Task: estimate the rev-vdW-DF2//r²SCAN+rVV10 result for the reaction NH3(g) → N(surface) + 3/2 H2(g) on CoSi$_2$(111) with Si–Co–Si trilayer termination and 16.4 N atoms nm⁻² adsorbed on the initially clean surface (1.10 nm^2 surface supercell) (remark: not checked against measurements; a rebuilt layer, which a real surface needn't reach; r2SCAN+rVV10's magnetism here may be an artefact).
Answer: mean energy of reaction for building up this coverage from zero -0.40 eV

Q: What does ωB97M-V//ωB97X-D3(BJ) give for the vapor-phase ligand metathesis of HfI$_4$ with TiCl$_4$ giving HfClI$_3$ and TiCl$_3$I (remark: not checked against measurements; a lower saddle may exist)?
A: The ΔH$_{TS}$ (298 K, singlet, step 1 of 2, vs. separated reactants) is -11.9 kJ mol⁻¹.

Q: What does PBEsol on HSE06 geometries give for a complex of Sc at the Hf position and N at the O position in ordered Hf$_{0.5}$Zr$_{0.5}$O$_2$ (Pc) (polar orthorhombic phase, Hf and Zr in alternate (001) planes, charge +1, spin 1/2, on the O site with 2 Hf and 1 Zr at a mean 2.11 Å, about C1 symmetry, nucleus: Zr with 6 O at 2.04 to 2.24 Å and 1 N at 2.21 Å, 2.21 Å from the atom with the most spin)?
A: The quadrupolar coupling constant of ⁹¹Zr is 25.8 MHz and the Voronoi spin population of the atom is -0.007 electrons.

Q: What does RPBE on r²SCAN geometries give for vacancy-mediated Fe diffusion in cubic HfC (Fm$\bar{3}$m) (Hf-site substitutional–vacancy pair, vacancy also on the Hf site)?
A: The m_Fe at the TS is 1.76 Bohr magnetons.

Task: estimate the DFT-HSE06 result for a Si-centred dangling bond with O₂Si back-bonds near the interface of SiO$_2$ on Si(001), model #2 (0.9 Å into the amorphous SiO2 from interface 1, total charge 0, reaction: Si-F → bare Si + F in a nearby bond) (remark: one path at one site in one model; a route with other bond changes is lower; not checked against measurements).
Answer: E$_a$,fwd 3.13 eV

Q: What does ωB97X-D3(BJ) give for the transition state of the gas-phase insertion SiH(N(CH3)2)3 + SiCl2 → CH3N(CH3)Si(N(CH3)2)(SiHCl2)N(CH3)CH3 (singlet-state reaction)?
A: The imag. freq. (abs. value) is 275 1/cm and the net charge of the first reactant fragment from Hirshfeld population analysis is 0.22 e.

Q: What does r²SCAN+rVV10//rev-vdW-DF2 give for SiH$_4$(ads) → SiH$_3$(ads) + H(ads) on MoSi$_2$(112) (tetragonal, Si termination, Br precoverage 6.5 nm⁻²) (cell cross-section 1.24 nm^2) (remark: the same calculation in rev-vdW-DF2 missed its lab check on clean surfaces' barriers; the surface itself rearranges; the layer rearranges into a higher form than its reference, and a lower one may exist; the layer has a lower arrangement that the search missed)?
A: The E$_a$ of the reverse step, with the products adsorbed apart as the reference is 0.60 eV.

Q: What does rev-vdW-DF2//r²SCAN+rVV10 give for the etch reaction NiO(s) + 2 HCl(g) + pyridine(g) → NiCl2(py)(g) + H2O(g) (py = pyridine) of NiO bulk phase (Fm-3m) (remark: only r2SCAN+rVV10 has a lab check's verdict)?
A: The total reaction energy per atom removed is -0.69 eV.

Q: What does optB88-vdW//rev-vdW-DF2 give for *HCOOH → *COOH + *H on Ir(211) predosed with fluorine to 12.8 atoms nm⁻² (cell cross-section 1.09 nm^2) (remark: not checked against measurements)?
A: The reaction energy for separately adsorbed reactants and products is 0.09 eV.

Task: estimate the DFT-HSE06 result for vanadium (V, which isn't a vacancy) on Al's site in rhombohedral LaAlO3 (R-3c) (net spin 2 μB at charge 0 and 3 μB at charge -1) (remark: such barriers missed their lab check, and real ones can be far lower).
Answer: classical barrier to electron trapping by the defect in charge state 0, from configuration-coordinate curves 0.01 eV and Marcus activation energy for electron capture by the defect in charge state 0 0.01 eV

Q: What does r²SCAN+rVV10 give for the etch step PF3(g) → F (on 1 Ge) + PF2 (on 1 Ge) (PF3 breaking its P-F bond) on bare Ge(111), with adatoms and rest atoms (2×2) (supercell cross-section 1.66 nm²) (remark: its k-points omit Γ, so the gap may be too wide)?
A: The pre-reaction highest occupied energy level of the slab with respect to vacuum is -4.79 eV and the energy of the lowest unoccupied state of the initial slab, referenced to vacuum is -4.20 eV.

Task: estimate the TASK on r²SCAN geometries result for germanium-doped cubic BN (space group F-43m), 3.12% N-site substitution, 2.7×10²¹ cm⁻³ (periodically repeated neutral impurity with 3m point symmetry, at the pure host's r2SCAN lattice constants, SOC not included) (remark: not checked against measurements; another form is close in energy, and other methods may prefer it).
Answer: calculated centroid of the lowest minority-spin in-gap impurity band above the VBM 2.15 eV, calculated lower band edge of the lowest impurity band in the minority-spin channel inside the gap, above the valence-band top 1.89 eV, calculated E$_{top}$ − E$_{VBM}$ of the lowest minority-spin in-gap impurity band 2.44 eV, occupation of the lowest in-gap minority-spin impurity band 100 %, Ge character of the lowest minority spin in-gap impurity band 35 % and contribution from atoms neighbouring the Ge impurity to the lowest-lying minority-spin defect band in the gap 27 %